Calculated properties

compound, system, functional, remark, "solute segregation energy, referenced to a substitutional site in bulk WSi2 (negative values favour segregation) [eV]"
As substituting for Si at the (114)[1-10] symmetric tilt grain boundary in C11b WSi2, "substituting for Si 1.7 Å from the boundary plane, one solute atom per 0.82 nm²", r2SCAN, not checked against measurements, -0.34